DFT results

H-terminated Si(001)-(2×1) with one subsurface C atom directly below the reaction site, reaction GeH4(g) + H* → GeH3* + H2(g) (exchange with a surface group; the molecule's Ge atom gives one of its own H atoms to the leaving group, and takes the surface's) at a surface Si atom, 2.36 nm² cell by ωB97M-V//r2SCAN+rVV10 with a CCSD(T) cluster correction (remark: not checked against measurements) => transition-state energy relative to the adsorbed state 2.24 eV, saddle-point energy relative to the separated reactants 1.97 eV, backward barrier from the adsorbed products 2.29 eV, E_a,overall incl. desorption (largest energy increase from any state to a later one) 2.24 eV
clean Si(001)-2×1, with its top layer of Ge, reaction SiH4(g) → SiH3* + H* (dissociative adsorption) at the two atoms of one dimer (bare Ge and bare Ge), 2.36 nm² cell by r2SCAN+rVV10 (remark: this method missed its lab check on barriers) => transition-state energy relative to the adsorbed state 0.55 eV, saddle-point energy relative to the separated reactants 0.20 eV, barrier for the reverse reaction 1.79 eV, ΔE‡_overall, largest rise from any state to a subsequent one 0.55 eV
adsorbate-free Ru(0001), reaction Cu(acac)2 → Cu(acac)* + acac* (dissociative adsorption), 1.01 nm² cell by r2SCAN+rVV10 (remark: this method missed its lab check on barriers; a higher saddle may lie on the way; a lower path may exist; crowded by its periodic images; the saddle covers only a later part of the step; the saddle covers only part of the step) => E_act, measured from the start of the reaction coordinate 0.23 eV, saddle-point energy relative to the separated reactants -3.39 eV, barrier for the reverse reaction 0.20 eV, ΔE‡_overall, largest rise from any state to a subsequent one 0.23 eV
amorphous SiO2 with 4.1 OH per nm², carrying the product of O-H* + Mo(PhEt)2 → O-Mo(PhEt)(PhEt·H)*, reaction Mo(PhEt)(PhEt·H)* + H2 → MoH(PhEt)(PhEt·H)* + H* (with that H on an atom that held the fragment), 1.45 nm² cell by optB88-vdW//r2SCAN+rVV10 (remark: not checked against measurements; a lower path may exist; a structure isn't fully relaxed; one patch of a glass that a learned potential made; the precursor's own reaction is doubtful; the saddle covers only part of the step; the slab has a lower form) => ΔE‡ (from the adsorbed state) 1.04 eV, E_TS − E(separated reactants) 0.94 eV
Si(100)-(2×1) surface with every surface dimer terminated by one F per atom, etch step (*Ge)2(*SiF)SiF → the surface without it + SiF2(g) (SiF2 leaving, with its neighbour's F; Ge in place of two of the site's Si neighbours), 1.18 nm² cell by RPBE//r2SCAN+rVV10 (remark: r2SCAN+rVV10 missed its lab check on barriers; for the first to leave a perfect terrace; the products lie above the transition state; the saddle covers only part of the step) => activation energy barrier 3.68 eV, E_a,overall (largest rise from any state to a later one, incl. desorption) 3.68 eV
hydroxylated monoclinic ZrO2(-111), with 4.5 bridging OH per nm², reaction O-H* + AlMe2Cl → O-AlMeCl* + CH4 (first ligand exchange), 1.33 nm² cell by rev-vdW-DF2//r2SCAN+rVV10 (remark: r2SCAN+rVV10 missed its lab check on barriers; a lower path may exist) => transition-state energy relative to the adsorbed state 0.60 eV, saddle-point energy relative to the separated reactants -1.58 eV, backward barrier from the adsorbed products 1.71 eV
hydroxylated monoclinic HfO2(-111), with 2.3 terminal OH and 2.3 bridging OH per nm², reaction O-H* + ZnEt2 → O-ZnEt* + C2H6 (first ligand exchange), 1.31 nm² cell by rev-vdW-DF2//r2SCAN+rVV10 (remark: r2SCAN+rVV10 missed its lab check on barriers; a higher saddle may lie on the way) => transition-state energy relative to the adsorbed state 0.85 eV, saddle-point energy relative to the separated reactants -0.18 eV, backward barrier from the adsorbed products 1.37 eV, E_a,overall incl. desorption (largest energy increase from any state to a later one) 0.85 eV
NH₂/NH-terminated amorphous Si₃N₄ (4.3 NH₂/nm², 4.3 NH/nm²), reaction N-H* + PH3 → N-PH2* + H2, 1.16 nm² cell by optB88-vdW//r2SCAN+rVV10 (remark: r2SCAN+rVV10 missed its lab check on barriers; its edge-sharing tetrahedra may be unusually reactive; one patch of a glass that a learned potential made; the slab has a lower form) => ΔE‡ (from the adsorbed state) 2.33 eV, E_TS − E(separated reactants) 1.93 eV
clean Ge(001)-2×1, strained by −3.0% in its plane, reaction SiH2Cl2(g) → SiHCl2* + H* (dissociative adsorption) at the two atoms of one dimer (bare Ge and bare Ge), 2.41 nm² cell by RPBE//r2SCAN+rVV10 (remark: r2SCAN+rVV10 missed its lab check on barriers) => transition-state energy relative to the adsorbed state 0.64 eV, saddle-point energy relative to the separated reactants 0.88 eV, barrier for the reverse reaction 1.58 eV, ΔE‡_overall, largest rise from any state to a subsequent one 0.88 eV
hydrogen-passivated silicon (001) surface with 2×1 periodicity, reaction H* + H* → H2(g) (recombinative desorption) at the two atoms of one dimer (Si-H and Sn-H), 2.36 nm² cell by HSE06-D3(BJ)//r2SCAN+rVV10 (remark: r2SCAN+rVV10 missed its lab check on barriers; a higher saddle may lie on the way; the surface rearranged as it relaxed) => barrier height 1.88 eV, backward barrier from the adsorbed products 0.49 eV
GaN(0001), with NH2 on three in four of the top Ga atoms and NH3 on the rest, etch step *Ga + *NH2 + HF(g) → *Ga-F + NH3(g) (HF turning NH2 into NH3), 1.05 nm² cell by ωB97M-V//r2SCAN+rVV10 (remark: not checked against measurements; a barrierless path may exist; a higher saddle may lie on the way; the polar slab has an unscreened field; the saddle covers only a later part of the step) => transition-state energy relative to the initial state of the path 1.07 eV, transition-state energy vs. reactants at infinite separation 0.36 eV
Cu2O(100) with 5.6 bridging OH per nm² (a model of copper's native oxide), reaction Mo(MeCp)(CO)2(NO) → Mo(MeCp)(CO)(NO)* + CO (Mo(MeCp)(CO)2(NO) = dicarbonyl(methylcyclopentadienyl)(nitrosyl)molybdenum), 1.43 nm² cell by HSE06-D3(BJ)//r2SCAN+rVV10 (remark: r2SCAN+rVV10 missed its lab check on barriers) => ΔE‡ (from the adsorbed state) 1.73 eV, E_TS − E(separated reactants) 0.70 eV
uncovered (0001) face of alpha-phase Al₂O₃, reaction MoCl5 → MoCl4* + Cl* (dissociative adsorption), 1.37 nm² cell by ωB97M-V//r2SCAN+rVV10 (remark: r2SCAN+rVV10 missed its lab check on barriers; a lower path may exist; the saddle covers only part of the step) => E_act, measured from the start of the reaction coordinate 0.17 eV, saddle-point energy relative to the separated reactants -2.96 eV